{"compound": "Ag2Bi2Al2S3Cl8", "space_group": "P-62c", "method": "r2SCAN+rVV10", "u_rms of Ag along c at 298 K [Å]": 0.226, "square root of the mean-square displacement (MSD) of Ag along an axis normal to c at 298 K [Å]": 0.159, "u_rms of Bi along c at 298 K [Å]": 0.132, "square root of the mean-square displacement (MSD) of Bi along an axis normal to c at 298 K [Å]": 0.151, "u_rms of Al along c at 298 K [Å]": 0.130, "square root of the mean-square displacement (MSD) of Al along an axis normal to c at 298 K [Å]": 0.152}
{"compound": "Cs2NaLi2I5", "space_group": "C2/m", "method": "r2SCAN+rVV10", "root mean square displacement (RMSD) of Cs along the crystallographic a axis at 298 K [Å]": 0.175, "u_rms(Cs) along b at 298 K [Å]": 0.175, "u_rms of Cs along c at 298 K [Å]": 0.198, "root mean square displacement (RMSD) of Na along the crystallographic a axis at 298 K [Å]": 0.212, "u_rms(Na) along b at 298 K [Å]": 0.180, "u_rms of Na along c at 298 K [Å]": 0.181}
{"compound": "MgTiW(PO4)3", "space_group": "Cc", "method": "r2SCAN+U", "root mean square displacement (RMSD) of O along the crystallographic a axis at 298 K [Å]": 0.099, "u_rms(O) along b at 298 K [Å]": 0.099, "u_rms of O along c at 298 K [Å]": 0.100}
{"compound": "La2Cu2O2SeS", "space_group": "P4mm", "method": "r2SCAN", "u_rms of La along c at 298 K [Å]": 0.081, "square root of the mean-square displacement (MSD) of La along an axis normal to c at 298 K [Å]": 0.072, "u_rms of Cu along c at 298 K [Å]": 0.131, "square root of the mean-square displacement (MSD) of Cu along an axis normal to c at 298 K [Å]": 0.154, "u_rms of O along c at 298 K [Å]": 0.096, "square root of the mean-square displacement (MSD) of O along an axis normal to c at 298 K [Å]": 0.077}
{"compound": "hexagonal YPO4", "method": "r2SCAN", "u_rms of Y along c at 298 K [Å]": 0.071, "square root of the mean-square displacement (MSD) of Y along an axis normal to c at 298 K [Å]": 0.073, "u_rms of P along c at 298 K [Å]": 0.059, "square root of the mean-square displacement (MSD) of P along an axis normal to c at 298 K [Å]": 0.079, "u_rms of O along c at 298 K [Å]": 0.084, "square root of the mean-square displacement (MSD) of O along an axis normal to c at 298 K [Å]": 0.102}
{"compound": "Cu2NiO4", "space_group": "C2/c", "method": "r2SCAN+U", "root mean square displacement (RMSD) of Cu along the crystallographic a axis at 298 K [Å]": 0.066, "u_rms(Cu) along b at 298 K [Å]": 0.058, "u_rms of Cu along c at 298 K [Å]": 0.066, "root mean square displacement (RMSD) of Ni along the crystallographic a axis at 298 K [Å]": 0.084, "u_rms(Ni) along b at 298 K [Å]": 0.079, "u_rms of Ni along c at 298 K [Å]": 0.074}
{"compound": "MnInCr2O6", "space_group": "P1", "method": "r2SCAN+U", "root mean square displacement (RMSD) of Cr along the crystallographic a axis at 298 K [Å]": 0.054, "u_rms(Cr) along b at 298 K [Å]": 0.055, "u_rms of Cr along c at 298 K [Å]": 0.056, "root mean square displacement (RMSD) of O along the crystallographic a axis at 298 K [Å]": 0.068, "u_rms(O) along b at 298 K [Å]": 0.067, "u_rms of O along c at 298 K [Å]": 0.070}
{"compound": "Sr2ErMoO6", "space_group": "P21/c", "method": "r2SCAN+U", "root mean square displacement (RMSD) of Sr along the crystallographic a axis at 298 K [Å]": 0.088, "u_rms(Sr) along b at 298 K [Å]": 0.092, "u_rms of Sr along c at 298 K [Å]": 0.088, "root mean square displacement (RMSD) of Er along the crystallographic a axis at 298 K [Å]": 0.061, "u_rms(Er) along b at 298 K [Å]": 0.062, "u_rms of Er along c at 298 K [Å]": 0.062}
{"compound": "NaCuO", "space_group": "I4/mmm", "method": "r2SCAN", "u_rms of Na along c at 298 K [Å]": 0.106, "square root of the mean-square displacement (MSD) of Na along an axis normal to c at 298 K [Å]": 0.116, "u_rms of Cu along c at 298 K [Å]": 0.118, "square root of the mean-square displacement (MSD) of Cu along an axis normal to c at 298 K [Å]": 0.099, "u_rms of O along c at 298 K [Å]": 0.114, "square root of the mean-square displacement (MSD) of O along an axis normal to c at 298 K [Å]": 0.094}
{"compound": "SrZn2Ti2O7", "space_group": "Imm2", "method": "r2SCAN", "root mean square displacement (RMSD) of Sr along the crystallographic a axis at 298 K [Å]": 0.073, "u_rms(Sr) along b at 298 K [Å]": 0.091, "u_rms of Sr along c at 298 K [Å]": 0.094, "root mean square displacement (RMSD) of Zn along the crystallographic a axis at 298 K [Å]": 0.081, "u_rms(Zn) along b at 298 K [Å]": 0.103, "u_rms of Zn along c at 298 K [Å]": 0.089}
{"compound": "KNO3 phase IV", "method": "r2SCAN", "root mean square displacement (RMSD) of O along the crystallographic a axis at 298 K [Å]": 0.172, "u_rms(O) along b at 298 K [Å]": 0.154, "u_rms of O along c at 298 K [Å]": 0.166}
{"compound": "AlSnO(BO3)", "space_group": "Pnma", "method": "r2SCAN", "root mean square displacement (RMSD) of Al along the crystallographic a axis at 298 K [Å]": 0.071, "u_rms(Al) along b at 298 K [Å]": 0.056, "u_rms of Al along c at 298 K [Å]": 0.066, "root mean square displacement (RMSD) of Sn along the crystallographic a axis at 298 K [Å]": 0.080, "u_rms(Sn) along b at 298 K [Å]": 0.074, "u_rms of Sn along c at 298 K [Å]": 0.069}
{"compound": "LaRhTeO6", "space_group": "P-31c", "method": "r2SCAN", "u_rms of La along c at 298 K [Å]": 0.066, "square root of the mean-square displacement (MSD) of La along an axis normal to c at 298 K [Å]": 0.081, "u_rms of Rh along c at 298 K [Å]": 0.070, "square root of the mean-square displacement (MSD) of Rh along an axis normal to c at 298 K [Å]": 0.057, "u_rms of Te along c at 298 K [Å]": 0.068, "square root of the mean-square displacement (MSD) of Te along an axis normal to c at 298 K [Å]": 0.057}
{"compound": "Mg2TeSe", "space_group": "P3m1", "method": "r2SCAN+rVV10", "u_rms of Mg along c at 298 K [Å]": 0.136, "square root of the mean-square displacement (MSD) of Mg along an axis normal to c at 298 K [Å]": 0.133, "u_rms of Te along c at 298 K [Å]": 0.126, "square root of the mean-square displacement (MSD) of Te along an axis normal to c at 298 K [Å]": 0.128, "u_rms of Se along c at 298 K [Å]": 0.121, "square root of the mean-square displacement (MSD) of Se along an axis normal to c at 298 K [Å]": 0.118}
{"compound": "Ba3Sc2H2O5", "space_group": "I4/mmm", "method": "r2SCAN", "u_rms of Ba along c at 298 K [Å]": 0.089, "square root of the mean-square displacement (MSD) of Ba along an axis normal to c at 298 K [Å]": 0.086, "u_rms of Sc along c at 298 K [Å]": 0.077, "square root of the mean-square displacement (MSD) of Sc along an axis normal to c at 298 K [Å]": 0.066, "u_rms of O along c at 298 K [Å]": 0.109, "square root of the mean-square displacement (MSD) of O along an axis normal to c at 298 K [Å]": 0.089}
{"compound": "urusovite (CuAlO(AsO4))", "method": "r2SCAN", "root mean square displacement (RMSD) of Cu along the crystallographic a axis at 298 K [Å]": 0.093, "u_rms(Cu) along b at 298 K [Å]": 0.072, "u_rms of Cu along c at 298 K [Å]": 0.098, "root mean square displacement (RMSD) of Al along the crystallographic a axis at 298 K [Å]": 0.077, "u_rms(Al) along b at 298 K [Å]": 0.074, "u_rms of Al along c at 298 K [Å]": 0.074}